Computed values

Formula & Symmetry & Case & Method & Result \\
\hline
ordered ZnTe0.25Se0.75 & I-42m & (102) slab & r2SCAN+rVV10 & surface energy σ 0.51 J m-2 \\
scandium monogermanide (ScGe) & Cmcm & - & isotropic Eliashberg theory in r2SCAN & isotropic Eliashberg T_c 0.0 K \\
BaSbO2Br & Cmcm & - & HSE06 & calculated energy gap 3.86 eV \\
Sc6TeO12 & R-3 & - & r²SCAN & modulus of rigidity (G) 85 GPa; Young's modulus (Y) 220 GPa \\
Heusler Co2MnGe & - & j: 0.2, double counting: fixed, bands: r2scan, kelvin: 600 & r2SCAN+DMFT at 600 K with J = 0.2 eV and a fixed double counting & sensitivity of the electrical resistivity to a factor-of-ten decrease in the assumed scattering rate 36 %; paramagnetic DMFT electronic thermal conductivity at 600 K 16.5 W/mK \\
KGa3 & I-4m2 & - & r²SCAN & modulus of rigidity (G) 25 GPa; Young's modulus (Y) 62 GPa \\
ordered Ba0.5Ca0.5TiO3 & Amm2 & - & r²SCAN & E_f -3.40 eV/atom \\
Fe6CoSi & P4/mmm & - & r2SCAN+DMFT at 600 K with a fixed double counting & sensitivity of the electrical resistivity to a factor-of-ten decrease in the assumed scattering rate 8 %; S²σ (paramagnetic, DMFT, T = 600 K) 0.0 μW/(cm K²); paramagnetic DMFT electronic thermal conductivity at 600 K 13.7 W/mK \\